DFT results

When a technetium dopant on a titanium site (Tc(Ti)) in rutile TiO2 (P42/mnm) (charge -1, spin 1, about D2h symmetry, nucleus: Ti with 6 O at 1.92 to 1.98 Å, 3.6 Å from the atom with the most spin, mean of 4 alike) is calculated with DD-PBE0 on HSE06 geometries (remark: hardly checked against measurements for such a metal; the orbital term is left out, and may be large), the ⁴⁷Ti anisotropic hyperfine coupling b (A∥ = a + 2b) is 0.10 MHz.